WV2O8 (space group No. 35) by DFT (r2SCAN) → directionally averaged hole effective mass (harmonic mean) 1.858 m_e
CaAt2 (space group No. 164), +3% biaxial strain parallel to (0001), zero out-of-plane strain by LDA (VWN) → directionally averaged hole effective mass (harmonic mean) 0.638 m_e
InTlF2 (space group No. 38) by DFT (PBEsol) → directionally averaged hole effective mass (harmonic mean) 0.710 m_e
Ti3HfSi2C6 (space group No. 156), ε_[11-20] = +2.4%, uniaxial by DFT (r2SCAN) (remark: doubtful) → directionally averaged hole effective mass (harmonic mean) 3.023 m_e
Mg2PbSnSe2Te2 (space group No. 156), -3% biaxial strain parallel to (0001), zero out-of-plane strain by DFT (r2SCAN) → directionally averaged hole effective mass (harmonic mean) 0.505 m_e, median photon energy hν for optical transitions 4.112 eV, E_strained − E_unstrained 15.79 meV per atom, average in-plane stress (tensile positive) -2.739 GPa
AlGa5P3As3 (space group No. 156) by DFT-LDA → directionally averaged hole effective mass (harmonic mean) 0.157 m_e
NaHCl2 (space group No. 58), +4.5% strain along [010], no Poisson relaxation by vdW-DF-cx (remark: doubtful) → directionally averaged hole effective mass (harmonic mean) 3.572 m_e
MgSbTe2I (space group No. 12) by PBEsol+D3 → directionally averaged hole effective mass (harmonic mean) 0.500 m_e
Cu2BaO2 (space group No. 141) by DFT (PBEsol) → directionally averaged hole effective mass (harmonic mean) 0.846 m_e
HfO2 (space group P42/nmc), +1.6% uniaxial strain along [110] by GLLB-SC (remark: doubtful) → directionally averaged hole effective mass (harmonic mean) 1.825 m_e
C26H10F4S4 (space group No. 14), pressurized to 0.5 GPa by r2SCAN+D3(BJ) → directionally averaged hole effective mass (harmonic mean) 4.558 m_e
C6H14N4O4Se2 (space group P-1) by HSE06+D3(BJ) (remark: doubtful) → directionally averaged hole effective mass (harmonic mean) 1.933 m_e